With LAK, we obtain for the La-Cu-Zn-Sn compound La2Cu3ZnSn4 (space group P-4m2) a density of states within about 0.2 eV of the Fermi level of 0.276 states/eV per atom. Calculations on the sodium barium cadmium antimonide NaBaCdSb (space group P4/nmm) with MS-PBEl (remark: doubtful) yield a density of states within about 0.2 eV of the Fermi level of 0.363 states/eV per atom. Calculations on the calcium lead telluride CaPb2Te3 (space group Immm) (uniaxial strain ε = -0.5% along [010]) with r2SCAN yield a mean electron effective mass of 0.17 m_e. With LAK, we obtain for the Pt-Ag-In-Ga compound Pt4Ag2InGa (space group P4/mmm) a density of states within about 0.4 eV of the Fermi level of 0.265 states/eV per atom. Calculations on ClEu2H3 (space group P-3m1) (+2.4% biaxial strain parallel to (0001)) with HSE06 yield a volume of 17 Å³/atom. With SevenNet-0 (machine-learned potential), we obtain for UNI (space group P4/nmm) (remark: doubtful: it includes the strain energy of another functional's geometry) a formation energy of -1.4 eV/atom. With rev-vdW-DF2, we obtain for Sn3Se2Te (space group P-3m1) a density of 6.142 g/cm³, a mean distance to the nearest neighbour of 3.046 Å, a lattice constant a of 4.344 Å, a lattice constant c of 10.62 Å and a mean distance from the Sn site to its first shell of neighbours of 3.058 Å. Calculations on the Hf-Ru-Rh-In compound HfRuRhIn (space group P-43m) with PBEsol yield a shear modulus (Hill average) of 94.12 GPa, a Young's modulus (Hill average) of 244.6 GPa, a highest zone-centre vibration of the computed cell of 224.9 cm⁻¹, an energy relative to the F-43m order of -8.293 meV/atom, a Poisson's ratio (Hill average) of 0.299 and a longitudinal speed of sound in a polycrystal of 5.078 km/s. Calculations on the Sc-Rh-Co-Hg compound Sc4RhCo2Hg (space group R-3m) (+2.4% (0001) biaxial strain, out-of-plane dimension fixed) with r2SCAN (remark: doubtful) yield an energy relative to the unstrained cell of 14.05 meV/atom and a mean in-plane stress, positive in tension of 5.114 GPa. With r2SCAN, we obtain for the Pd-Co compound PdCo3 (space group P63/mmc) (FM configuration) a net magnetic moment of 1.5 μB/atom. With PBEsol, we obtain for CdLa2MnO6 (space group R-3) a formation energy of -2.5 eV/atom. With DD-r²SCANH, we obtain for AsCs2F6Rb (space group Fm-3m) (+2.4% biaxial strain parallel to (110)) a computed band gap of 8.0 eV. Experimentally, unstrained MnAl (τ, P4/mmm) has an ordered moment of 1.94 μB (for Mn). With PBEsol, we obtain for the Mn-Al compound MnAl (space group P4/mmm) (uniaxial [001] strain of -2.25%, laterally clamped) a density of states within about 0.2 eV of the Fermi level of 0.540 states/eV per atom, a mean Fermi velocity of 4.632 10⁵ m/s, a spin polarisation near the Fermi level of -40.77 %, a largest spin moment on one atom of 2.204 μB, an energy relative to the unstrained cell of 3.291 meV/atom and a uniaxial stress, positive in tension of -3.624 GPa. With M11-L, we obtain for L12 AgPt3 (uniaxial strain ε = +0.75% along [111]) (remark: doubtful: the k-mesh, or the interpolation on it, may be too coarse) a density of states within about 0.2 eV of the Fermi level of 0.816 states/eV per atom. Calculations on the Ag-In compound AgIn4 (space group I41/a) with PET-OMat-S (machine-learned potential) yield a lowest optical phonon at the zone centre (negative if imaginary) of 34.53 cm⁻¹. Calculations on As2Nb2P (space group Cm) with r2SCAN yield a formation energy of -0.6 eV/atom. With r2SCAN, we obtain for CaAl2As2 (space group R-3m) a formation energy of -0.8 eV/atom. With mBEEF, we obtain for CGaMo2 MAX phase (space group P63/mmc) ([1-100]–[11-20] shear strain: +2.25%) a density of states within about 0.2 eV of the Fermi level of 0.535 states/eV per atom. With PET-OMAD-S (machine-learned potential), we obtain for the lead cadmium tin sulfide PbCdSnS3 (space group P3m1) a shear modulus (Hill average) of 25.93 GPa, a Young's modulus (Hill average) of 68.37 GPa, an elastic constant C11 of 92.52 GPa, an elastic constant C12 of 47.28 GPa, an elastic constant C13 of 48.01 GPa and an elastic constant C33 of 92.61 GPa. With SevenNet-l3i5 (machine-learned potential), we obtain for GeHfMg4O8 (space group C2/m) a lowest optical phonon at the zone centre (negative if imaginary) of 94.12 cm⁻¹. Calculations on the cesium europium telluride CsEuTe2 (space group P63/mmc) (uniaxial strain ε = -2.4% along [0001]) with PBEsol yield a density of states within about 0.2 eV of the Fermi level of 1.327 states/eV per atom, a spin polarisation near the Fermi level of 82.15 %, a largest spin moment on one atom of 6.352 μB, an energy relative to the unstrained cell of 1.703 meV/atom and a uniaxial stress, positive in tension of -0.581 GPa. With HSE06, we obtain for Ba6SbP5 (space group P31m) a formation energy of -1.1 eV/atom. With M06-2X, we obtain for the molybdenum sulfide MoS3 (space group Pnma) a computed band gap of 3.7 eV. With HSE06, we obtain for the barium tantalum oxide BaTa7O9 (space group P4/mmm) a volume of 13 Å³/atom.